| crystal | symmetry | case | functional | remark | result |
|---|---|---|---|---|---|
| gas-phase reaction cyclo[C(CCH)CHCHCHCHCH] → cyclo[C(CCH)CHCCCHCH] + H2 | - | - | ωB97M-V//PBE0-D3(BJ) | not checked against measurements | enthalpy change for the reaction at 298 K 404.9 kJ mol⁻¹ |
| rutile tin dioxide | P42/mnm, No. 136 | point defect Y_Sn, direction-averaged, q = -1, n_def = 1e20 cm⁻³, carrier-phonon scattering not included | r2SCAN + T-matrix and Boltzmann transport | this method missed its lab check on dopants that give free carriers; the defect's scattering is probably a little low | lattice thermal conductivity κL at 300 K including only the force-constant perturbation of the defect 38.8 W m⁻¹ K⁻¹ |
| the reaction Ru(CH3C(CH2)CHC(CH2)CH2)(EtCp)* → Ru(EtCp)* + CH3C(CH2)CHC(CH2)CH2* on Ru(10-15) | - | - | rev-vdW-DF2 | this method puts whole depositions too far uphill | ΔEr (each adsorbed species calculated separately) -1.20 eV |
| a-HfO2 (6.7 OH/nm²) | - | inhibitor layer of 1,2,4-triazole (bound by triazole + OH* → C2H2N3* + H2O), 1.19 nm² periodic slab model | ωB97M-V//r2SCAN+rVV10 | r2SCAN+rVV10 missed its lab check on layers' densities and losses; one patch of a glass that a learned potential made | saturation coverage θ_sat (filled until no sites remain or further molecules gain over 0.8 eV less than the first) 4.2 molecules per nm² |
| BF3 on clean CoSi2(111) with a Si-Co-Si trilayer termination | - | coverage 0.91 per nm², reacted: split into BF2 (on Co) and F (on Si), 1 B-F bond opened | rev-vdW-DF2 | not checked against measurements; other products may be lower | adsorption energy with surface reaction, referenced to the gas-phase molecule (exothermic negative) -0.33 eV |
| amorphous oxide of In and Zn in the atomic ratio 1:3 | - | O atom (neighbours Zn at 1.93 Å (which has 3 O), Zn at 2.02 Å (4 O), Zn at 2.05 Å (4 O), In at 2.09 Å (5 O); 2.41 Å from the defect) at interstitial H (charge 0; as H on metal; nearest metals Zn at 1.7 Å, Zn at 1.8 Å, Zn at 2.5 Å, Zn at 2.8 Å and Zn at 2.8 Å) | LAK on r2SCAN geometries | a learned potential made the glass; the structure isn't a minimum in HSE06; this form is never the stable one in HSE06 | spin-up minus spin-down s-electron count in the atomic PAW sphere 0.002 electrons; p spin population ρp inside the atom's PAW sphere 0.068 electrons |
| H_i defect in amorphous In-Ga-Zn oxide, cation ratio In:Ga:Zn = 1:1:2 | - | structure 3, 162 atoms per cell | DD-PBE0 | a learned potential made the glass; not checked against measurements | +1/-1 charge-state transition level measured downward from the CBM (each charge at its preferred site, non-hydride configurations excluded at -1) -0.53 eV; defect level +1/-1 below EC (positive = below the CBM), with each charge state at its minimum-energy site -0.34 eV |
| bimolecular gas-phase exchange Co(CH2CHCH2)(CO)3 + AlCl3 → CoCl(CO)3 + Al(CH2CHCH2)Cl2 | - | - | ωB97X-D3(BJ) | - | R_Co–C (reacting bond in reactant 1) 1.99 angstrom; Co–C Mayer bond order in the first reactant (reacting bond) 1.93; atomic charge of Co in the first reactant from Hirshfeld population analysis -0.02 e; second reactant's reacting Al–Cl bond length 2.07 angstrom; Mayer's bond order for the reacting aluminum-chlorine bond in the second-listed reactant 1.27; Al Hirshfeld charge (reactant 2) 0.54 e |
| F⁻-induced Si–N bond scission in SiF3-NHSiH3 (a cluster representing silicon nitride) in water | - | 3 additional explicit H₂O, etchant at 1 mol L⁻¹, associative reaction path | LC-ωPBE-D3(BJ)/SMD//B3LYP-D4 | this method missed its lab check; the change with temperature is unreliable; ωB97M-V's Si-N barriers are far below those from measured etch rates | log10 of the reaction rate per bond in 1/s from the Eyring equation at 80 °C with 1 M etchant 5.9 |
| lone Y atom on free-standing graphene with a six-atom hole made by deleting a single ring | - | - | RPBE on r2SCAN+rVV10 geometries | the same calculation in r2SCAN+rVV10 missed its lab check | depth of the deepest binding site below the free-atom energy (positive if bound) 10.28 eV; ΔE_min (ref. adatom on pristine sheet) -9.33 eV |
| amorphous In-Ga-Zn-O (In:Ga:Zn = 3:1:2) | - | O atom (bonded to 1 In, 2 Ga and 1 Zn at 1.86 to 2.19 Å), defect-free, melt-quenched sample 1 | HSE06 on r2SCAN geometries | such values missed their lab check; a learned potential made the glass; the sign means little, as η is near 1 | ¹⁷O QCC (C_Q) -3.34 MHz |
| gas-phase dissociation IrMeF2⁻ → IrMeF⁻ (rearranged) + F | - | - | ωB97M-V//ωB97X-D3(BJ) | not checked against measurements; unsure, as CCSD(T) disagrees; a ground state's spin is unsure | reaction energy for dissociation at 0 K 4.70 eV |
| pristine p(2×2)-reconstructed Si(100) with buckled dimers | - | O atom (bonded to C, and to Si of the surface; O-C 1.20 Å, O-surface Si 1.95 Å) of intact adsorbed W(CO)6, 0.85 nm⁻² coverage | r2SCAN on r2SCAN+rVV10 geometries | at best metastable, as a reacted form is lower; less sure, as electrons probably drifted into a level that the hole pulls down | Bader charge on O in the core-hole state, including the charge of the hole -0.84 e; Bader electrons gained by the adsorbate upon core-hole creation (overestimates the charge transfer) 0.22 |
| H2O adsorbed on amorphous Si3N4 with 4.3 NH2 and 4.3 NH per nm² | - | coverage 0.86 per nm², intact | RPBE-D3//r2SCAN+rVV10 | not checked against measurements; one small patch, and a learned potential made the glass; the surface is metastable, as it has a lower form | ΔE_ads (negative means binding) -0.70 eV |
| nickel disilicide (NiSi2) | Fm-3m, No. 225 | point defect Ru_Ni | PBEsol | not checked against measurements | Ω_rel 3.1 Å³; biaxial strain coefficient of the formation energy, (001) plane, tensile strain positive -18 meV/%; dE_f/dε (uniaxial stress ∥ [100], tensile ε > 0) -5 meV/% |
| the aqueous cleavage of the Ge-Si bond of Ge(OH)2F-SiH3 (a cluster model of SiGe) by water | - | 3 further explicit waters, in pure water, associative path | ωB97M-V/SMD//B3LYP-D4 | this method missed its lab check | electronic energy of the exit-channel complex relative to the separated-reactant asymptote -32.0 kJ mol⁻¹ |